Calculations on wurtzite GaN with Sr on 12.5% of the cation sites and Zr on 12.5% of the cation sites (stress-free, one quasi-random Ga36Sr6Zr6N48 cell) with r²SCAN+rVV10 (remark: this method missed its lab check) yield an εxx^∞ (x ⊥ c) of 6.04 and an electronic dielectric constant along [0001] of 6.16. With r²SCAN, we obtain for wz-ZnO with a cation-site Ca concentration of 8.33% ((0001) film, +2% biaxial strain, one Zn44Ca4O48 SQS) (remark: the same calculation in r2SCAN+rVV10 missed its lab check) an εxx^∞ (x ⊥ c) of 4.21 and an electronic dielectric constant along [0001] of 4.20. Calculations on wz-AlN with a cation-site Nd concentration of 4.17% (stress-free, Al46Nd2N48 SQS supercell, one configuration) with r²SCAN+rVV10 (remark: this method missed its lab check) yield an εxx^∞ (x ⊥ c) of 4.41 and an electronic dielectric constant along [0001] of 4.57. Calculations on wz-Al0.75Sc0.25N with a cation-site Ga concentration of 8.33% ((0001) film, +1% biaxial strain, one Al32Sc12Ga4N48 SQS) with r²SCAN+rVV10 (remark: this method missed its lab check) yield an εxx^∞ (x ⊥ c) of 4.90 and an electronic dielectric constant along [0001] of 5.12. With r²SCAN, we obtain for wz-GaN with a cation-site Yb concentration of 33.3% (stress-free, Ga32Yb16N48 SQS supercell, one configuration) (remark: the same calculation in r2SCAN+rVV10 missed its lab check) an εxx^∞ (x ⊥ c) of 5.79 and an electronic dielectric constant along [0001] of 5.91. Calculations on wz-Al0.75Sc0.25N:Ca,Zr with 8.33% Ca and 8.33% Zr as percentages of all cation sites (stress-free, Al28Sc12Zr4Ca4N48 SQS supercell, one configuration) with r²SCAN (remark: the same calculation in r2SCAN+rVV10 missed its lab check) yield an εxx^∞ (x ⊥ c) of 5.19 and an electronic dielectric constant along [0001] of 5.43. Calculations on wurtzite-structure ZnO with 2.08% cation-site occupancy by silicon and 2.08% charge-compensating metal-site vacancies (stress-free, Zn46SiO48 SQS supercell, one configuration) with LDA (remark: the same calculation in r2SCAN+rVV10 missed its lab check) yield an εxx^∞ (x ⊥ c) of 4.90 and an electronic dielectric constant along [0001] of 4.98. With GGA-PBEsol, we obtain for wz-Zn0.67Mg0.33O with a cation-site Sr concentration of 8.33% (stress-free, Zn28Mg16Sr4O48 SQS supercell, one configuration) (remark: the same calculation in r2SCAN+rVV10 missed its lab check) an εxx^∞ (x ⊥ c) of 4.04 and an electronic dielectric constant along [0001] of 4.11. Calculations on wz-GaN with a cation-site Lu concentration of 8.33% ((0001) film, +2% biaxial strain, one Ga44Lu4N48 SQS) with GGA-PBEsol (remark: the same calculation in r2SCAN+rVV10 missed its lab check) yield an εxx^∞ (x ⊥ c) of 6.19 and an electronic dielectric constant along [0001] of 6.27. Calculations on wz-AlN with a cation-site La concentration of 16.7% ((0001) film, 0% biaxial strain, one Al40La8N48 SQS) with r²SCAN (remark: the same calculation in r2SCAN+rVV10 missed its lab check) yield an εxx^∞ (x ⊥ c) of 5.10 and an electronic dielectric constant along [0001] of 5.22. Calculations on wz-Al0.67Sc0.33N with a cation-site In concentration of 2.08% (stress-free, Al31Sc16InN48 SQS supercell, one configuration) with LDA (remark: the same calculation in r2SCAN+rVV10 missed its lab check) yield an εxx^∞ (x ⊥ c) of 5.40 and an electronic dielectric constant along [0001] of 5.71. Calculations on wurtzite Al0.75Sc0.25N with Zn on 4.17% of the cation sites and O on 4.17% of the anion sites (stress-free, Al34Sc12Zn2N46O2 SQS supercell, one configuration) with HSE (remark: the same calculation in r2SCAN+rVV10 missed its lab check) yield an εxx^∞ (x ⊥ c) of 4.59 and an electronic dielectric constant along [0001] of 4.77. With HSE, we obtain for wz-GaN:Ca,Zr with 16.7% Ca and 16.7% Zr as percentages of all cation sites (stress-free, Ga32Ca8Zr8N48 SQS supercell, one configuration) (remark: the same calculation in r2SCAN+rVV10 missed its lab check) an εxx^∞ (x ⊥ c) of 5.50 and an electronic dielectric constant along [0001] of 5.59. Calculations on wurtzite AlN with In on 8.33% of the cation sites ((0001) film at +1% biaxial strain, one quasi-random Al44In4N48 cell) with GGA-PBEsol (remark: the same calculation in r2SCAN+rVV10 missed its lab check) yield an εxx^∞ (x ⊥ c) of 4.79 and an electronic dielectric constant along [0001] of 5.00. With r²SCAN+rVV10, we obtain for wurtzite Al0.67Sc0.33N with Lu on 8.33% of the cation sites (stress-free, one quasi-random Al28Sc16Lu4N48 cell) (remark: this method missed its lab check) an εxx^∞ (x ⊥ c) of 5.17 and an electronic dielectric constant along [0001] of 5.40. Calculations on wz-AlN with a cation-site Sc concentration of 41.7% ((0001) film, +3% biaxial strain, one Al28Sc20N48 SQS) with r²SCAN (remark: the same calculation in r2SCAN+rVV10 missed its lab check) yield an εxx^∞ (x ⊥ c) of 5.22 and an electronic dielectric constant along [0001] of 5.60. Calculations on wz-ZnO with a cation-site Mg concentration of 66.7% ((0001) film, -1% biaxial strain, one Mg32Zn16O48 SQS) with GGA-PBEsol (remark: the same calculation in r2SCAN+rVV10 missed its lab check) yield an εxx^∞ (x ⊥ c) of 3.47 and an electronic dielectric constant along [0001] of 3.56. With GGA-PBEsol, we obtain for wurtzite Al0.75Sc0.25N with Ca on 4.17% of the cation sites and Si on 4.17% of the cation sites (stress-free, one quasi-random Al32Sc12Si2Ca2N48 cell) (remark: the same calculation in r2SCAN+rVV10 missed its lab check) an εxx^∞ (x ⊥ c) of 5.28 and an electronic dielectric constant along [0001] of 5.53. With GGA-PBEsol, we obtain for wz-AlN with a cation-site Gd concentration of 8.33% ((0001) film, 0% biaxial strain, one Al44Gd4N48 SQS) (remark: the same calculation in r2SCAN+rVV10 missed its lab check) an εxx^∞ (x ⊥ c) of 4.92 and an electronic dielectric constant along [0001] of 5.11. Calculations on wurtzite GaN with Gd on 8.33% of the cation sites ((0001) film at +3% biaxial strain, one quasi-random Ga44Gd4N48 cell) with GGA-PBEsol (remark: the same calculation in r2SCAN+rVV10 missed its lab check) yield an εxx^∞ (x ⊥ c) of 6.46 and an electronic dielectric constant along [0001] of 6.46. Calculations on wurtzite Al0.83Sc0.17N with compensating vacancies on 2.08% of the cation sites and compensating vacancies on 2.08% of the N sites (stress-free, one quasi-random Al39Sc8N47 cell) with LDA (remark: the same calculation in r2SCAN+rVV10 missed its lab check) yield an εxx^∞ (x ⊥ c) of 5.06 and an electronic dielectric constant along [0001] of 5.30. Calculations on wz-Al0.83Sc0.17N with a cation-site Ga concentration of 8.33% (stress-free, Al36Sc8Ga4N48 SQS supercell, one configuration) with GGA-PBEsol (remark: the same calculation in r2SCAN+rVV10 missed its lab check) yield an εxx^∞ (x ⊥ c) of 5.09 and an electronic dielectric constant along [0001] of 5.34. With HSE, we obtain for wz-Al0.75Sc0.25N with a cation-site Lu concentration of 2.08% (stress-free, Al35Sc12LuN48 SQS supercell, one configuration) (remark: the same calculation in r2SCAN+rVV10 missed its lab check) an εxx^∞ (x ⊥ c) of 4.64 and an electronic dielectric constant along [0001] of 4.83. With GGA-PBEsol, we obtain for wz-AlN with a cation-site Sc concentration of 25% ((0001) film, +2% biaxial strain, one Al36Sc12N48 SQS) (remark: the same calculation in r2SCAN+rVV10 missed its lab check) an εxx^∞ (x ⊥ c) of 5.25 and an electronic dielectric constant along [0001] of 5.57.